DFT results

r2SCAN predicts that hexagonal Al10Mn3 in P6_3/mmc has an elongation of the equilibrium shape of 1.02, a flatness of the equilibrium shape of 1, a share of the equilibrium shape on its main form of face of 32 %, a mean surface energy of the equilibrium shape of 1.44 J/m², a formation energy of a 5 nm particle of -0.049 eV per atom and a sphericity of the equilibrium shape of 0.97. r²SCAN+rVV10 predicts that hexagonal Zr3InN2 in P6_3/mmc has a volume of 15.5 Å³ per atom. r2SCAN gives Ba2Sr5Ca5 in C2/m a mean energy of a set of vacancies of 1.02 eV. HSE06 gives hexagonal MoGe2 in P6_222 a calculated band gap of 0.35 eV. In the lab, MoGe2 (phase not stated) shows a band gap of 0 eV (metallic, no gap). r2SCAN predicts that a (041)-oriented orthorhombic Rh5Si3 surface in Pbam (remark: on (041), O next to Si, H to Rh) has a barrier to splitting adsorbed H2O in r2SCAN of 0.82 eV, a barrier to splitting gaseous H2O in r2SCAN of 0.17 eV, an energy of H2O's fragments side by side in r2SCAN of -0.83 eV and a transition-state energy for splitting H2O in r2SCAN of 0.173 eV. r2SCAN gives the (10-17) surface of Tb5Se4 in R-3m a surface energy of 0.54 J/m². r2SCAN predicts that tetragonal AlMg14LiO16 in P4/mmm has a bulk modulus of 166 GPa. r2SCAN predicts that MgIrO4 in P2/c (remark: the crystal is unstable) has an energy to give off O2 of -1.16 eV per molecule. r2SCAN predicts that a (131)-oriented monoclinic Zr5ScN6 surface in C2/m has a work function of 2.02 eV. r2SCAN predicts that a (111)-oriented cubic Rh2CoO4 surface in Fd-3m has an ionization potential of 4.52 eV. HSE06+D3 predicts that monoclinic W2Ba2N5 in P2_1/c has a volume of 19.5 Å³ per atom. r2SCAN gives tetragonal Re3Y2Si5 in P4/mnc a bulk modulus of 174 GPa.